With HSE06, we obtain for zinc molybdate (P2/c) a calculated band gap of 3.5 eV. In the lab, it shows a band gap of 3.22 eV (wolframite).
Calculations on the (100) surface of Mn3Cu5 (Cmmm) with r2SCAN yield a surface energy of 1.9 J/m².
With r2SCAN, we obtain for Hf₃Pd₄Ge₄ (Immm) a calculated band gap of 0.0 eV.
With PBEsol, we obtain for lanthanum monogermanide (Pnma) a density of 6.78 g/cm³, an energy above competing phases of 20 meV/atom and a states at Fermi level of 0.86 per eV per atom.
Calculations on Sr₂SeS (R3̄m) with r2SCAN yield a lattice thermal conductivity along a at 300 K by the Boltzmann equation in r2SCAN of 7.10 W/(m K), a lattice thermal conductivity along b at 300 K by the Boltzmann equation in r2SCAN of 7.10 W/(m K), a lattice thermal conductivity along c at 300 K by the Boltzmann equation in r2SCAN of 7.29 W/(m K), a free path beyond which half of the heat is carried at 300 K by the Boltzmann equation in r2SCAN of 32.4 nm, a mean lattice thermal conductivity with one isotope of each element at 300 K by the Boltzmann equation in r2SCAN of 7.30 W/(m K) and a share of the heat-carrying phonons' scattering that is by four-phonon collisions at 300 K by the Boltzmann equation in r2SCAN of 9.8 %.
With r2SCAN, we obtain for Ca3Re4Ge4 (I-43m) a volume of 21 Å³ per atom.
With Boltzmann equation in the hybrid HSE06, with Sb's mass set to 209, we obtain for Tm₃Au₃Sb₄ (I4̄3d) (temperature: 300, mass of: Sb, mass: 209.0) a mean lattice thermal conductivity at 300 K by the Boltzmann equation in HSE06, with one element's mass changed of 1.33 W/(m K), a lattice thermal conductivity in its best direction at 300 K by the Boltzmann equation in HSE06, with one element's mass changed of 1.33 W/(m K), a lattice thermal conductivity in its worst direction at 300 K by the Boltzmann equation in HSE06, with one element's mass changed of 1.33 W/(m K), a ratio of the best direction's lattice thermal conductivity to the worst's at 300 K by the Boltzmann equation in HSE06, with one element's mass changed of 1.00, a mean lattice thermal conductivity with one isotope of each element at 300 K by the Boltzmann equation in HSE06, with one element's mass changed of 1.34 W/(m K) and a mean width of the phonons, as a share of their frequency, at 300 K by the Boltzmann equation in HSE06, with one element's mass changed of 1.42 %.
Calculations on BaMg₂Ge₂ (I4/mmm) with r2SCAN yield a bulk modulus of 48 GPa.
With HSE06, we obtain for ZrGe₂O₆ (P3̄1m) a calculated least direct gap of 5.53 eV.
With PBEsol, we obtain for Mg₂SeS (P4̄m2) (temperature: 300) a lattice thermal conductivity along c at 300 K by the Boltzmann equation in PBEsol of 12.67 W/(m K).
Calculations on the (100) face of SrPd₄Si₂ (P4₂/mnm) with r2SCAN yield a work function of 2.6 eV.
With a model fitted to full electron-phonon transport (PBEsol, on bands fitted to HSE06's, with spin-orbit coupling), we obtain for CaGeF₆ (Fm3̄m) a best power factor with holes, as a mean over directions, by a model fitted to full matrix elements of 3.0 μW/(cm K²).